Calculated properties

We ran HSE on As at the O position (AsO) in bixbyite In2O3 in No. 206 (M_tot = 0 μ_B at q = +5, M_tot = 1 μ_B at q = +4, metastable state at q = +5) (remark: it has rearranged away from the named sites; one charge is never the lowest (negative U); an unsure charge correction; one vibration describes it poorly; the host also self-traps holes; such barriers missed their lab check, and real ones can be far lower) and found that its ΔEb for hole capture, q = +4 (classical, from potential energy curves along the configuration coordinate) is 0.00 eV.
We ran DD-r2SCAN on a Ca–vacancy defect pair (CaGa–VGa) in β-Ga2O3 in No. 12 (at Ga sites with 4 O neighbors (average 1.84 Å) and 4 O neighbors (average 1.84 Å), spin moment 4 μB in the +2 charge state and 3 μB in the +1 charge state, with the +1 charge state in a metastable structure) (remark: it has rearranged away from the named sites; one charge is never the lowest (negative U); the same atoms are lower as another defect; the spin is unsure; from an extrapolated curve; such barriers missed their lab check, and real ones can be far lower) and found that its classical barrier to electron trapping by the defect in charge state +2, from configuration-coordinate curves is 1.11 eV.
We ran HISS on a C–H defect pair (C(i)–H(i)) in 4H-SiC (M_tot = 1 μ_B at q = 0, M_tot = 0 μ_B at q = -1, metastable state at q = -1) (remark: such barriers missed their lab check, and real ones can be far lower) and found that its classical barrier to electron trapping by the defect in charge state 0, from configuration-coordinate curves is 0.02 eV and its Marcus barrier height for electron trapping at the defect with charge 0 is 0.02 eV.
We ran DD-r2SCAN on an Al–As defect pair (AlSi–AsSi) in α-quartz SiO2 (total magnetic moment 0 μB for q = 0 and 1 μB for q = -1) (remark: one charge is never the lowest (negative U); such barriers missed their lab check, and real ones can be far lower) and found that its classical barrier to electron trapping by the defect in charge state 0, from configuration-coordinate curves is 0.03 eV, its Marcus barrier height for electron trapping at the defect with charge 0 is 0.00 eV and its nonradiative hole capture barrier in the Marcus approximation, charge state -1 before capture is 1.62 eV.
When Ag on Al's site in α-Al2O3 in R-3c (net spin 1 μB at charge -1 and 0 μB at charge -2) is calculated with r²SCAN (remark: such barriers missed their lab check, and real ones can be far lower), the classical barrier to electron trapping by the defect in charge state -1, from configuration-coordinate curves is 1.55 eV, the Marcus barrier height for electron trapping at the defect with charge -1 is 1.32 eV and the nonradiative hole capture barrier in the Marcus approximation, charge state -2 before capture is 0.57 eV.
When Si at the Hf position (SiHf) in ordered Hf0.5Zr0.5O2 in No. 7 (total magnetic moment 1 μB for q = -1 and 0 μB for q = -2) is calculated with HISS (remark: such barriers missed their lab check, and real ones can be far lower), the classical barrier to electron trapping by the defect in charge state -1, from configuration-coordinate curves is 0.06 eV and the Marcus barrier height for electron trapping at the defect with charge -1 is 0.07 eV.
When Au at the Zr position (AuZr) in monoclinic ZrO2 in No. 14 (M_tot = 1 μ_B at q = +2, M_tot = 0 μ_B at q = +1, metastable state at q = +1) is calculated with r²SCAN (remark: one charge would lose its carrier to a band; the host also self-traps holes; from an extrapolated curve; such barriers missed their lab check, and real ones can be far lower), the ΔEb for hole capture, q = +1 (classical, from potential energy curves along the configuration coordinate) is 0.32 eV and the nonradiative hole capture barrier in the Marcus approximation, charge state +1 before capture is 0.34 eV.
We ran HSE on a C–N defect pair (CSi–NSi) in c-Si (total magnetic moment 1 μB for q = 0 and 0 μB for q = -1) (remark: such barriers missed their lab check, and real ones can be far lower) and found that its classical barrier to electron trapping by the defect in charge state 0, from configuration-coordinate curves is 0.56 eV, its Marcus barrier height for electron trapping at the defect with charge 0 is 0.41 eV and its nonradiative hole capture barrier in the Marcus approximation, charge state -1 before capture is 0.45 eV.